First-principles data

At the DFT-HSE06 level, orthorhombic BiYO2Se [No. 63] ((100) in-plane biaxial strain of +1.2%) shows a mean atomic volume of 18.2 Å^3/atom. At the optB88-vdW level, rhombohedral lanthanum aluminum sulfide LaAlS3 [No. 167] (-1.5% [1-100] uniaxial strain) (remark: doubtful: the cells may differ in a second way, such as a distortion that only some of them made, so their differences needn't come from the stated change) shows a computed energy gap of 1.39 eV. According to rev-vdW-DF2, In2ZrCl6 [P-31m] has a computed minimum direct band gap of 2.252 eV. At the MGGAC level, cubic Ni2CoSn intermetallic [No. 216] shows a computed energy gap of 0.00 eV.